DFT results

When an O atom (neighbours Zn at 1.89 Å (which has 3 O), Zn at 1.99 Å (4 O), In at 2.16 Å (4 O), In at 2.28 Å (6 O); 2.69 Å from the defect) at an O vacancy (charge 0; the missing O was bonded to 2 In and 2 Zn; nearest metals Zn at 1.6 Å, In at 1.9 Å, In at 2.2 Å, Zn at 2.4 Å and In at 3.5 Å) in amorphous InGaZnO_x (In/Ga/Zn molar ratio 2/1/1) (smeared by 1 eV, energy axis anchored to the peak position measured for ZnO) is calculated with r²SCAN with half a core hole (remark: such values missed their lab check; a learned potential made the glass), the E$_{onset}$ (O K-edge, σ = 0.25 Mb) is 531.17 eV, the O K-edge XAS centroid (528–548 eV) is 538.35 eV, the oxygen K-edge absorption peak energy (1st of 3 peaks) is 534.7 eV, the photon energy of O K-edge absorption peak 2 of 3 is 538.6 eV and the O K-edge photoabsorption peak location (no. 3 of 3) is 547.1 eV.
We ran HSE06 + one-dimensional multiphonon theory on Ir on Zr's site in monoclinic ZrO2 [P21/c] (net spin 1 μB at charge 0 and 0 μB at charge -1) (remark: the host also self-traps holes; from an extrapolated curve; other routes probably dominate; such values missed their lab check badly, and real capture can be far faster) and found that its direct nonradiative multiphonon hole capture cross section at room temperature, initial charge state -1 is 4.6e-23 cm², its direct nonradiative multiphonon hole capture cross section at T = 150 K, initial charge state -1 is 1.6e-23 cm², its direct nonradiative multiphonon hole capture cross section at T = 450 K, initial charge state -1 is 2.9e-22 cm², its nonradiative hole capture coefficient at room temperature, direct multiphonon emission, for a centre initially in charge state -1 is 3e-16 cm³/s and its activation energy of the hole capture cross section near 300 K for charge state -1 is 0.09 eV.
When Zr on Si's site next to Zr on Si's site in alpha-quartz SiO2 [P3221] (charge +1, spin 1/2, about C1 symmetry, nucleus: Si with 4 O at 1.59 to 1.63 Å, 3.5 Å from the atom with the most spin) is calculated with r²SCAN on HSE06 geometries (remark: the isotropic part lacks core polarization), the ²⁹Si Fermi contact term is 4.36 MHz and the anisotropic ²⁹Si hyperfine constant b (A∥ = a + 2b) is -0.40 MHz.
When the reaction HCHO* → CH2* + O* on Ir(111) precovered with 1.9 (MeCp) per nm² (1.61 nm² cell) is calculated with r²SCAN+rVV10//rev-vdW-DF2 (remark: the same calculation in rev-vdW-DF2 missed its lab check on clean surfaces' barriers; the clean surface's cell may differ in width), the transition-state destabilization relative to the clean surface, both energies referenced to the gas (positive = less stable) is 0.10 eV.